Compound, Symmetry, Case, Functional, Remark, Result
CoRu5 (10-10) surface, R32, film thickness 5.3 Å, PBEsol, doubtful, work function Φ 4.61 eV
In2Ba3Ge2 (1 0 0) surface, Immm, film thickness 11.2 Å, PBEsol, -, electronic density of states near the Fermi level (within about 0.2 eV) 1.100 states/eV per atom
CsHg2TlTe2Se2, C2, -, PBEsol, -, "arithmetic mean of the Voigt and Reuss shear moduli 6.11 GPa; E_VRH 15.91 GPa; maximum phonon frequency at Γ (simulation cell) 232.7 cm⁻¹; median optical transition energy 3.275 eV; energy of mixing ΔE_mix (reference states: CsHg2TlTe4 and CsHg2TlSe4, both in space group I222) 7.105 meV per atom; Poisson's ratio from the Hill-averaged bulk and shear moduli 0.301"
ScHfIr2, Immm, -, r2SCAN+SOC, -, electronic density of states near the Fermi level (within about 0.4 eV) 0.477 states/eV per atom
SnCa2Ba (0 0 1) surface, Cmcm, film thickness 4.5 Å, HSE03+SOC, -, electronic density of states near the Fermi level (within about 0.2 eV) 0.885 states/eV per atom
ScMo2Al2In2, Imm2, -, PBEsol, -, average volume per atom 18.0 Å3/atom
KRhSe2, R3m, -, SevenNet-l3i5 (machine-learned potential), -, compression modulus 54 GPa
VNbO4, Cmm2, "(100) surface, 6.6 Å film", GAM, -, E_vac − E_VBM 4.86 eV